Computed values

bare Cu(111), tricarbonyl(1,3-cyclohexadiene)ruthenium adsorbed on a full inhibitor layer of butanethiol (bound by BuSH → C4H9S* + ½ H2; 6.1 per nm²), 1.48 nm² cell
functional: r²SCAN+rVV10
minimum distance between hydrogen atoms of the molecule and hydrogen atoms of the inhibitors: 2.24 Å
elevation of the precursor's Ru above the highest non-hydrogen atom of the undisturbed layer: 3.9 Å
sum of the Bader net atomic charges over the adsorbed molecule: -0.01 e

Ru(0001) + (2×2)-O_hcp at θ = 1/4, bis(ethylcyclopentadienyl)ruthenium adsorbed on a full inhibitor layer of butanethiol (bound by BuSH → C4H9S* + ½ H2; 5.7 per nm²), less one molecule per cell,, in-plane cell area 1.76 nm²
functional: r²SCAN+rVV10
remark: the reference layer relaxed to a lower form
minimum distance between hydrogen atoms of the molecule and hydrogen atoms of the inhibitors: 2.19 Å
elevation of the precursor's Ru above the highest non-hydrogen atom of the undisturbed layer: 2.6 Å
sum of the Bader net atomic charges over the adsorbed molecule: 0.00 e

W(110), with half a layer of O in threefold hollows (2×1), bis(ethylcyclopentadienyl)ruthenium adsorbed on a full inhibitor layer of aniline (bound by aniline → C6H6N* + ½ H2; 3.5 per nm²), less one molecule per cell,, 1.70 nm² cell
functional: r²SCAN+rVV10
minimum distance between hydrogen atoms of the molecule and hydrogen atoms of the inhibitors: 1.83 Å
elevation of the precursor's Ru above the highest non-hydrogen atom of the undisturbed layer: 0.6 Å
sum of the Bader net atomic charges over the adsorbed molecule: 0.01 e

amorphous SiO2 with 4.1 OH per nm², (1-ethyl-1,4-cyclohexadiene)(ethylbenzene)ruthenium adsorbed on a full inhibitor layer of trimethoxy(propyl)silane (bound by Si(nPr)(OMe)3 + H* → SiC5H13O2* + CH4O; 2.8 per nm²), 1.45 nm² cell
functional: r²SCAN+rVV10
remark: one patch of a glass that a learned potential made; the slab has a lower form
minimum distance between hydrogen atoms of the molecule and hydrogen atoms of the inhibitors: 2.16 Å
elevation of the precursor's Ru above the highest non-hydrogen atom of the undisturbed layer: 3.2 Å